Computed values

* Ru (P63/mmc), cleavage through a sheet of Sn on Ru sites in the (0001) plane, 3.95 Sn per nm² or 1 per 4 primitive cells of the plane, neutral cell, cut between atomic planes 2.13 Å apart: RPBE on rescaled r2SCAN geometries (remark: the same calculation in r2SCAN missed its lab check) E_seg per Sn atom (bulk → relaxed cleavage surface, negative values weaken cohesion) -2.15 eV, relative change in relaxed W_sep vs. the pure crystal -27.3 %